DFT results

compound & space group & measured & theory & remark & result \\
\hline
NiMnTiO4 & Imma & - & r2SCAN+U & - & volume 11.1 Å³/atom \\
cinnabar (HgS) & - & band gap 2.0 eV (red form) & HSEsol & - & theoretical band gap 2.33 eV \\
EuNb3S6 & P6322 & - & DFT-r2SCAN & - & energy of formation -1.60 eV/atom \\
Ba2ScSbO6 & Fm-3m & - & diffusion Monte Carlo on cohesion (with LDA's fixed nodes, against r2SCAN) & - & correction by diffusion Monte Carlo to the cohesive energy -0.08 eV per atom \\
BeCN$_2$ & I$\bar{4}$m2 & - & DFT-r2SCAN & - & volume 9.5 Å³/atom \\
CeCs$_2$I$_6$ & Fm$\bar{3}$m & - & DFT-PBE & - & density 4.24 g/cm³; energy above competing phases -47 meV/atom; cohesive energy 2.92 eV/atom \\
antiperovskite Mg$_3$AsN & Pm$\bar{3}$m & - & HSE06, on the structure from HSEsol, of the electrons alone, at long wavelengths & - & refractive index in HSE06 2.918; birefringence in HSE06 0.000 \\
CrCuRb$_2$Cl$_6$ & Fm$\bar{3}$m & - & r2SCAN+U & - & net moment 0.00 μB/atom \\
TlPO4 & Cmcm & - & DFT-PBEsol & - & energy of formation -1.66 eV/atom \\
TiOsS2I2 & Imm2 & - & DFT-HSE06 & - & theoretical band gap 1.21 eV \\
MnCrGeO6 & C2/m & - & r2SCAN+U & the magnetic order is undecided & largest atomic moment 2.55 μB; magnetisation 0.00 T; lead of parallel spins over the best other order -0.5 meV per magnetic atom \\
HfMgTe$_3$ & Fddd & - & r2SCAN+rVV10 & - & net moment 0.00 μB/atom \\
MnS$_2$ & Pnnm & MnS2 (hauerite, Pa-3): density 3.5 g/cm³ & r2SCAN+rVV10 & - & density 3.56 g/cm³; energy above competing phases 88 meV/atom; cohesive energy 3.91 eV/atom; states at Fermi level 0.03 per eV per atom \\
Cu$_3$Si & Fm$\bar{3}$m & - & DFT-r2SCAN & - & volume 11.7 Å³/atom \\
Nb$_4$ThC$_4$ & I4/m & - & DFT-r2SCAN & - & density 8.57 g/cm³; energy above competing phases -3 meV/atom; cohesive energy 7.54 eV/atom; states at Fermi level 0.45 per eV per atom \\
K3U4O13 & I4mm & - & r2SCAN+U & - & density 6.98 g/cm³; energy above competing phases 128 meV/atom \\
Cs2PbF6 & P63mc & - & DFT-r2SCAN & - & energy of formation -2.64 eV/atom \\
MnGe$_2$ & I4/mcm & - & DFT-r2SCAN & - & largest atomic moment 2.69 μB; magnetisation 0.00 T; size of the spin polarisation at Fermi level 0.0 %; lead of parallel spins over the best other order -18 meV per magnetic atom \\
Ti$_3$FeKO$_8$ & Cm & - & r2SCAN+U & - & density 3.98 g/cm³; energy above competing phases 22 meV/atom \\
ThSiO$_4$ & I4$_1$/a & - & PBE0 & - & theoretical band gap 7.60 eV \\
Ga$_2$Co$_4$MnMo & P4/mmm & - & DFT-r2SCAN & - & net moment 0.00 μB/atom \\
LaAl$_3$B$_4$O$_{12}$ & R32 & - & DFT-r2SCAN & - & density 4.06 g/cm³; energy above competing phases -3 meV/atom; cohesive energy 6.74 eV/atom \\
CuC$_4$N$_3$ & C2/m & - & r2SCAN+rVV10 & - & net moment 0.00 μB/atom \\
Mn$_5$O$_8$ & R$\bar{3}$m & - & DFT-r2SCAN & - & net moment 0.08 μB/atom \\